First-principles data

Re substituting for Mo next to O substituting for Te in free-standing single-layer 2H-MoTe2
functional: r2SCAN+rVV10
remark: such values missed their lab check
(0/+1) CTL above the VBM: 0.50 eV
(0/+1) CTL below the CBM: 0.67 eV
(+1/0) charge transition level relative to the vacuum level: -4.57 eV
(-1/0) CTL above the VBM: 1.27 eV
(-1/0) CTL below the CBM: -0.10 eV
(0/-1) charge transition level relative to the vacuum level: -3.80 eV

Ge4Se3S in P-1, Bi on Ge's site, an ordered alloy, on the 2i site with 1 S + 2 Se neighbours at a mean 2.53 Å
functional: DD-RSH-CAM
remark: spin-orbit coupling matters here, and is left out; this method missed its lab check
(-1/+1) CTL above the VBM: 1.15 eV
(-1/+1) CTL below the CBM: 0.26 eV

YAl3N4 in Cm, interstitial Ru, an ordered alloy
functional: r2SCAN with HSE06 band edges
remark: a lower state may be missing; less sure for a partly filled d or f shell; the host's gap may be too narrow; the guest may have taken a host atom's site
(+1/+2) CTL above the VBM: 1.84 eV
(+1/+2) CTL below the CBM: 1.87 eV
(-1/+1) CTL above the VBM: 2.69 eV
(-1/+1) CTL below the CBM: 1.02 eV

MgZnO2 in Pmc21, Er on Zn's site, an ordered alloy
functional: DD-RSH-CAM + a hydrogenic model with r2SCAN's band mass
remark: the host's gap may be too wide; this method missed its lab check; 4f levels left out
(0/+1) CTL above the VBM: 5.65 eV
(0/+1) CTL below the CBM: 0.08 eV